Computed values

α-lithium hexafluoroaluminate, oxygen dopant on a fluorine site, at (0.01, 0.41, 0.66), Wyckoff 4a by r2SCAN with HSE06 band edges => (+1/0) charge transition level above the VBM 2.01 eV, donor ionization energy (+1/0) 8.69 eV, acceptor ionization energy (0/-1) 4.49 eV, (0/-1) charge transition level below the CBM 6.20 eV
Mg2Al2Se5 (P-3m1), beryllium dopant on an aluminum site by r2SCAN+rVV10 with HSE06 band edges (remark: further charges may be stable) => acceptor ionization energy (0/-1) 0.57 eV, (0/-1) charge transition level below the CBM 1.56 eV
Ba5Re3O15Cl (P63cm), vacancy on the oxygen sublattice, crystallographic site 12d, x/a = 0.13, y/b = 0.39, z/c = 0.94 by r2SCAN with HSE06 band edges (remark: further charges may be stable) => (+2/+1) charge transition level above the VBM 2.22 eV, (+2/+1) charge transition level below the CBM 1.88 eV, (+1/0) charge transition level above the VBM 2.99 eV, donor ionization energy (+1/0) 1.11 eV
bixbyite indium oxide (Ia-3), complex of a carbon dopant on an oxygen site and a silicon dopant on an indium site by hybrid DFT (HSE06) (remark: C_O–Si_In(+3) has rearranged away from the named sites; at or just beyond a band edge in HSE06) => (+3/0) charge transition level above the VBM 2.83 eV, (+3/0) charge transition level below the CBM -0.22 eV
Ta2Mo2O11 (R-3m), vacancy on the oxygen sublattice, 18h site at (0.16, 0.84, 0.08) by DD-RSH-CAM (remark: further charges may be stable) => (+2/+1) charge transition level above the VBM 4.38 eV, (+2/+1) charge transition level below the CBM 1.07 eV
HfSiO4 (I41/amd), La on Hf's site next to P on Si's site by hybrid DFT (HSE06) => (+1/0) charge transition level above the VBM 0.09 eV, donor ionization energy (+1/0) 7.15 eV, (0/-2) charge transition level above the VBM 5.93 eV, (0/-2) charge transition level below the CBM 1.31 eV
ordered Hg0.75Zn0.25S (P-43m), sulfur self-interstitial by r2SCAN+rVV10 with HSE06 band edges (remark: further charges may be stable) => (+4/+2) charge transition level above the VBM 0.09 eV, (+4/+2) charge transition level below the CBM 0.95 eV, (+2/+1) charge transition level above the VBM 0.53 eV, (+2/+1) charge transition level below the CBM 0.52 eV, (+1/0) charge transition level above the VBM 0.63 eV, donor ionization energy (+1/0) 0.42 eV
As2O5 (P41212), N on O's site, site 8b at 0.02 0.76 0.67 by hybrid DFT (HSE06) => (+3/+2) charge transition level above the VBM 1.55 eV, (+3/+2) charge transition level below the CBM 2.14 eV, acceptor ionization energy (0/-1) 2.29 eV, (0/-1) charge transition level below the CBM 1.39 eV
NaSmSe2 (R-3m), Br on Se's site by hybrid DFT (HSE06) (remark: 4f levels left out) => (+1/0) charge transition level above the VBM 2.50 eV, donor ionization energy (+1/0) 0.04 eV
ordered BaSe0.5S0.5 (R-3m), antisite selenium on the sulfur sublattice by r2SCAN+rVV10 with HSE06 band edges => (+1/0) charge transition level above the VBM 0.04 eV, donor ionization energy (+1/0) 2.86 eV
rock-salt BaTe (Fm-3m), interstitial Li by r2SCAN+rVV10 with HSE06 band edges => (+1/0) charge transition level above the VBM 2.26 eV, donor ionization energy (+1/0) 0.04 eV
ordered Mg0.25Cd0.5Zn0.25Se (I-4), indium dopant on a cadmium site, at (0, 0, 0.5) on the 2b Wyckoff position by r2SCAN+rVV10 with HSE06 band edges => (+1/0) charge transition level above the VBM 2.20 eV, donor ionization energy (+1/0) 0.03 eV